[DFT-PBEsol] intermetallic Ti3Co5 (space group #65), Sc on the Ti site (10-fold site), sublattice concentration 1/12: substitution energy = 0.63 eV
[mBJ] Zn2SnGeN4 (space group #31): onset of strong absorption (10 per μm) = 3.735 eV, reflectance at 589 nm = 17.64 %, refractive index at 589 nm = 2.431, extinction coefficient at 589 nm = 0.189, refractive index at 193 nm = 2.491, extinction coefficient at 193 nm = 0.905
[DFT-PBEsol] Sc5Sn2Sb (space group I4/mcm), neutral Sb-on-Sc antisite (14-fold site), 32-atom cell, from the pure elements: formation energy = 1.72 eV
[hybrid DFT (HSE06)] intermetallic BaPtPd2Ga4 (space group #166): density of states within about 0.4 eV of the Fermi level = 0.308 states/eV per atom
[DFT (r2SCAN)] Hf3BSe3 (space group #11), (010) facet, t_film = 7.1 Å: mean distance to the nearest neighbour = 2.388 Å, distance between the film's outermost nuclei = 6.596 Å, shortest distance between two atoms = 2.216 Å
[DFT (LDA)] cesium thallium niobium telluride (CsTl2NbTe4) (space group #121), (100) facet, t_film = 12.3 Å (remark: doubtful: it includes the strain energy of another functional's geometry): surface energy = 0.27 J/m2
[DFT (r2SCAN)] intermetallic ScTi2Ru3 (space group #123), (101) facet, t_film = 11.7 Å: calculated band gap = 0.00 eV
[r²SCAN+D3(BJ)] hafnium zirconium tantalum sulfide (Hf2ZrTaS8) (space group #12): mean spacing of the layers = 5.874 Å
[HISS] YHBrI (space group #186), nanosheet, number of layers: 4 (remark: doubtful): ionization potential = 6.53 eV
[DFT (r2SCAN)] strontium nickel germanide (SrNi2Ge2) (space group #139), (101) facet, t_film = 7.6 Å: surface energy = 1.02 J/m2
[DFT (r2SCAN)] scandium nickel aluminum silicide (Sc3NiAl3Si2) (space group #189), (10-10) facet, t_film = 5.7 Å: work function = 3.68 eV
[r²SCAN+SOC] intermetallic TiPd9Al2 (space group #123), Pt on the Pd site (site 3 of 4), sublattice concentration 1/36 (remark: doubtful: it includes the strain energy of another functional's geometry): substitution energy = -0.12 eV